1. (101) facet of SiO<sub>2</sub> (α-cristobalite) terminated by NH<sub>2</sub> at an areal density of 4.9 nm⁻², band of the rock of CH2 bonded to C and N (mixed with the rock of CH3 bonded to C; the lower in wavenumber of 2 such; one mode per cell) at the reacting site after the step N-H* + Hf(NEtMe)4 → N-Hf(NEtMe)3* + HNEtMe, 1.6 nm² cell: r²SCAN+rVV10 (remark: not checked against measurements; one of several forms of this termination; the product may have lower forms) IR intensity per cell with the field normal to the surface 0.4 km/mol
2. bare Si(001)-2×1, band of the Si-H stretch of SiH bonded to three Si (one mode per cell) at the reacting site after the step SnH4(g) → SnH3* + H* (at the two atoms of one dimer (bare Si and bare Si)), 2.4 nm² cell: rev-vdW-DF2 (remark: not checked against measurements; the product may have lower forms) IR intensity per cell with the field normal to the surface 10 km/mol